Compound & Space group & Case & Method & Remark & Result \\
\hline
CuYSi & P63/mmc & (11-20) slab, t_film = 4.1 Å & LDA & doubtful: the gap is so narrow that the bands may be crossed or inverted & calculated band-gap energy 0.12 eV \\
IrYSi & Pnma & (010) slab, t_film = 6.3 Å & r2SCAN+SOC & - & density of states N(E) averaged over approximately EF ± 0.2 eV 0.559 states/eV per atom \\
MgTe & R-3m & Bi_Mg, 1 out of 14 & rVV10 & - & net spin magnetic moment per cell 1 μ_B; largest local magnetic moment (spin contribution) 0.356 μ_B \\
B4P3As & P3m1 & (11-20) slab, t_film = 8.1 Å & HSE06 & - & calculated direct band gap 2.107 eV \\
Al4PAsSb2 & I-4 & Pb_Al, 1 out of 16 & PBEsol & - & calculated largest gap near EF 0.368 eV; calculated energy of the lowest unoccupied state relative to the highest occupied state 0.000 eV \\
MgHg2Zn5S8 & P3m1 & Al substituting for Zn (site 4 of 5), 1 in 15 & MACE-MPA-0+D3(BJ) (machine-learned potential) & - & substitution energy E_sub -0.51 eV \\
CdK2Rb2P2 & R-3m & (11-20) slab, t_film = 5.8 Å & SG4 & - & CBM depth below vacuum 1.24 eV \\
In4Se3S & - & Ga substituting for In (site 1 of 4) in a sheet, 6.25% Ga & HSEsol+SOC & doubtful & CBM depth below vacuum 4.26 eV \\
Tl4Br3At & Cmmm & Pb_Tl (next to 2 At and 4 Br), 1 out of 16 & r2SCAN-L & doubtful: it includes the strain energy of another functional's geometry & substitution energy E_sub 1.40 eV \\
LaSrSi3 & Cmcm & neutral La_Sr, relative to the pure elements, supercell of 30 atoms & HSE06 & doubtful: it includes the strain energy of another functional's geometry & formation energy -0.71 eV \\
Ta3CSe3 & - & neutral Se_C in a sheet, 28-atom supercell & BEEF-vdW & - & vacuum work function 5.13 eV \\
FeCo2Al3 & P4/mmm & (110) surface, 4.0 Å film & GAM & - & density of states N(E) averaged over approximately EF ± 0.2 eV 1.242 states/eV per atom; spin polarization ratio near the Fermi energy -54.45 %; largest local magnetic moment (spin contribution) 2.516 μ_B \\
Al3Zn2NiY3 & P-62m & (10-10) slab, t_film = 18.0 Å & optB86b-vdW & - & vacuum work function 3.22 eV \\
1T-PtS2 & P-3m1 & Ta substituting for Pt, 1 in 9 & PET-OMat-S (machine-learned potential) & doubtful: it includes the strain energy of another functional's geometry & substitution energy E_sub -1.16 eV \\
Sn2NbS4Se2 & C2/m & neutral V_Se, 27-atom supercell & r²SCAN & - & density of states N(E) averaged over approximately EF ± 0.4 eV 0.283 states/eV per atom \\
Hf4NbC5 & R-3m & P substituting for C (site 3 of 3), 1 in 20 & PBEsol & - & substitution energy E_sub 0.81 eV \\
OsSr2H6 & Fm-3m & - & DSH & - & calculated largest gap near EF 5.009 eV; calculated energy of the lowest unoccupied state relative to the highest occupied state 5.009 eV \\
B2NP & P-4m2 & (100) slab, t_film = 10.1 Å & BEEF-vdW & doubtful: the gap is so narrow that the bands may be crossed or inverted & calculated direct band gap 0.912 eV \\
PtCa2SrBa & P2/m & La_Ca, 1 out of 12 & PET-OMat-S (machine-learned potential) & - & substitution energy E_sub -0.02 eV \\
MgHg2Zn2S5 & R3m & neutral Mg-on-Zn antisite (site 2 of 2), 30-atom cell, from the pure elements & r²SCAN & - & formation energy -1.44 eV \\
stannite-type ZnCu2GeS4 & - & Pt_Ge, 1 out of 4 & PBEsol & - & substitution energy E_sub 1.69 eV \\
Zr3S4Se2 & P-3m1 & Br_Se, 1 out of 14 & HSE06+D3(BJ) & - & calculated largest gap near EF 1.209 eV; calculated energy of the lowest unoccupied state relative to the highest occupied state 0.000 eV \\
HfGe2BiO8 & - & (100)-oriented film, thickness ≈ 10 Å, Se substituted for the outermost O & HISS & - & calculated band-gap energy 0.00 eV \\
YLaCa2 & P4mm & (110) slab, t_film = 7.9 Å & r²SCAN & - & density of states N(E) averaged over approximately EF ± 0.2 eV 1.264 states/eV per atom \\